Simulation summary

r2SCAN+U gives Na8SrCaFe6(PO4)8 (P-1) a density of 3.55 g/cm^3 and a signed distance to the hull of all other phases (positive above) of 24 meV atom⁻¹.

In experiments on ZrV2O7 (Pa-3), the density is 3.0223 g/cm³ (cubic, ceramic, 300 K, XRD Rietveld refinement). r2SCAN meta-GGA gives the zirconium vanadium oxide ZrV2O7 (Pa-3) a density of 2.86 g/cm^3, a signed distance to the hull of all other phases (positive above) of -35 meV atom⁻¹ and an E_coh of 6.38 eV atom⁻¹.

r2SCAN meta-GGA gives LuGeAsTe4 (Pnma) a density of 6.20 g/cm^3, a signed distance to the hull of all other phases (positive above) of 68 meV atom⁻¹ and an E_coh of 3.40 eV atom⁻¹.

r2SCAN meta-GGA gives the magnesium zirconium antimonide MgZrSb (I4/mmm) a density of 5.59 g/cm^3, a signed distance to the hull of all other phases (positive above) of 49 meV atom⁻¹, an E_coh of 3.90 eV atom⁻¹ and a density of states at the Fermi level of 0.47 per eV per atom.

r2SCAN+rVV10 gives the platinum selenide Pt2Se3 (R-3m) a density of 10.29 g/cm^3, a signed distance to the hull of all other phases (positive above) of 16 meV atom⁻¹, an E_coh of 4.47 eV atom⁻¹ and a density of states at the Fermi level of 0.24 per eV per atom.

r2SCAN meta-GGA gives eta-Ti4Zn2N a density of 5.79 g/cm^3, a signed distance to the hull of all other phases (positive above) of 83 meV atom⁻¹, an E_coh of 4.49 eV atom⁻¹ and a density of states at the Fermi level of 0.69 per eV per atom.

r2SCAN+rVV10 gives BeCoSbS2 (Pca2_1) a density of 5.39 g/cm^3, a signed distance to the hull of all other phases (positive above) of 83 meV atom⁻¹ and an E_coh of 4.22 eV atom⁻¹.

r2SCAN+U predicts that the magnesium vanadium oxide Mg4VO5 (R-3m) has a density of 4.00 g/cm^3 and a signed distance to the hull of all other phases (positive above) of 6 meV atom⁻¹.

r2SCAN meta-GGA predicts that RbGeF3 (R3m) has a density of 3.61 g/cm^3 and an E_coh of 4.03 eV atom⁻¹.

r2SCAN meta-GGA predicts that the sodium bismuth chloride NaBiCl4 (P2_1/c) has a density of 3.61 g/cm^3, a signed distance to the hull of all other phases (positive above) of 22 meV atom⁻¹ and an E_coh of 2.86 eV atom⁻¹.

rev-vdW-DF2 predicts that BiMgSiF9 (R3c) has a density of 4.55 g/cm^3 and a signed distance to the hull of all other phases (positive above) of 43 meV atom⁻¹.

r2SCAN+rVV10 predicts that the strontium zinc antimonide SrZn2Sb2 (P4/nmm) has a density of 6.12 g/cm^3, a signed distance to the hull of all other phases (positive above) of 133 meV atom⁻¹, an E_coh of 2.64 eV atom⁻¹ and a density of states at the Fermi level of 0.27 per eV per atom.

r2SCAN meta-GGA gives the lanthanum zirconium nitride LaZrN2 (R-3m) a density of 7.33 g/cm^3, a signed distance to the hull of all other phases (positive above) of -17 meV atom⁻¹, an E_coh of 6.56 eV atom⁻¹ and a density of states at the Fermi level of 0.27 per eV per atom.

r2SCAN meta-GGA gives Cu3Ga5Al3 (I4mm) a density of 6.13 g/cm^3, a signed distance to the hull of all other phases (positive above) of 99 meV atom⁻¹, an E_coh of 3.37 eV atom⁻¹ and a density of states at the Fermi level of 0.28 per eV per atom.

r2SCAN+rVV10 predicts that Li2Ge2S5 (Imm2) has a density of 2.82 g/cm^3, a signed distance to the hull of all other phases (positive above) of 20 meV atom⁻¹ and an E_coh of 3.77 eV atom⁻¹.

r2SCAN meta-GGA predicts that MgBeSiO4 (Pnma) has a density of 3.51 g/cm^3, a signed distance to the hull of all other phases (positive above) of 94 meV atom⁻¹ and an E_coh of 6.01 eV atom⁻¹.

r2SCAN+rVV10 gives SbAsTe3 (C2/m) a density of 6.10 g/cm^3, a signed distance to the hull of all other phases (positive above) of 18 meV atom⁻¹ and an E_coh of 2.70 eV atom⁻¹.

r2SCAN+rVV10 gives the mercury molybdenum sulfide HgMo3S6 (P6_322) a density of 4.85 g/cm^3 and an E_coh of 4.54 eV atom⁻¹.

r2SCAN meta-GGA gives the protactinium nickel carbide PaNiC2 (P4/nmm) a density of 11.22 g/cm^3, an E_coh of 6.90 eV atom⁻¹ and a density of states at the Fermi level of 0.236 per eV per atom.

r2SCAN+rVV10 predicts that Li3SmAt6 (C2/m) has a density of 6.49 g/cm^3 and a signed distance to the hull of all other phases (positive above) of 21 meV atom⁻¹.

r2SCAN meta-GGA gives BaSiAt (I-4) a density of 4.69 g/cm^3 and a signed distance to the hull of all other phases (positive above) of 46 meV atom⁻¹.

r2SCAN meta-GGA gives the platinum tin antimonide Pt2Sn3Sb (Pn-3m) a density of 10.40 g/cm^3, a signed distance to the hull of all other phases (positive above) of 105 meV atom⁻¹, an E_coh of 4.31 eV atom⁻¹ and a density of states at the Fermi level of 0.55 per eV per atom.

r2SCAN+U gives the manganese vanadium oxide MnVO4 (P-1) a density of 4.63 g/cm^3 and a signed distance to the hull of all other phases (positive above) of 21 meV atom⁻¹.

r2SCAN meta-GGA gives the cesium aluminum titanium oxide CsAlTiO4 (F-43m) a density of 3.25 g/cm^3, a signed distance to the hull of all other phases (positive above) of 30 meV atom⁻¹ and an E_coh of 5.95 eV atom⁻¹.

r2SCAN meta-GGA predicts that the zinc aluminum titanium nitride ZnAl2TiN4 (Pc) has a density of 4.15 g/cm^3, a signed distance to the hull of all other phases (positive above) of 21 meV atom⁻¹ and an E_coh of 5.39 eV atom⁻¹.

r2SCAN meta-GGA gives the cobalt ruthenium silicide CoRuSi2 (P4/mmm) a density of 7.78 g/cm^3, a signed distance to the hull of all other phases (positive above) of 112 meV atom⁻¹, an E_coh of 5.55 eV atom⁻¹ and a density of states at the Fermi level of 0.17 per eV per atom.

r2SCAN+rVV10 predicts that Na4Li2CaPdSc2O8 (P-1) has a density of 3.54 g/cm^3 and an E_coh of 4.94 eV atom⁻¹.

r2SCAN meta-GGA gives the scandium magnesium boride ScMgB4 (Immm) a density of 3.17 g/cm^3, a signed distance to the hull of all other phases (positive above) of 5 meV atom⁻¹, an E_coh of 5.62 eV atom⁻¹ and a density of states at the Fermi level of 0.17 per eV per atom.

r2SCAN meta-GGA gives the tungsten copper aluminum silicide W2CuAl4Si (Pmm2) a density of 8.32 g/cm^3, an E_coh of 4.98 eV atom⁻¹ and a density of states at the Fermi level of 0.242 per eV per atom.

r2SCAN meta-GGA predicts that intermetallic Mn3CoNi2 (P-3m1) has a density of 7.78 g/cm^3, a signed distance to the hull of all other phases (positive above) of -10 meV atom⁻¹, an E_coh of 4.25 eV atom⁻¹ and a density of states at the Fermi level of 0.13 per eV per atom.

r2SCAN+rVV10 predicts that CdIn2SnP4 (I-4) has a density of 4.79 g/cm^3, a signed distance to the hull of all other phases (positive above) of 7 meV atom⁻¹ and an E_coh of 3.29 eV atom⁻¹.

Experiment gives MoSi2 (I4/mmm) a density of 6.24 g/cm³ (tetragonal, X-ray density). r2SCAN meta-GGA predicts that α-MoSi2 (I4/mmm) has a density of 6.30 g/cm^3, a signed distance to the hull of all other phases (positive above) of -149 meV atom⁻¹, an E_coh of 5.46 eV atom⁻¹ and a density of states at the Fermi level of 0.07 per eV per atom.